r2SCAN meta-GGA run on Sn6CuY2 (Cmmm, orthorhombic) finished: resistivity–mean free path product along the worst axis = 50.1 ×10⁻¹⁶ Ω m²
r2SCAN meta-GGA run on In4PtRh (P4/mmm, tetragonal) finished: resistivity–mean free path product along the worst axis = 10.9 ×10⁻¹⁶ Ω m²
r2SCAN meta-GGA run on ZrSc2Y (Amm2, orthorhombic) finished: resistivity–mean free path product along the worst axis = 34.0 ×10⁻¹⁶ Ω m²
r2SCAN meta-GGA run on BaAu10Bi (Pmmm) finished: resistivity–mean free path product along the worst axis = 28.4 ×10⁻¹⁶ Ω m²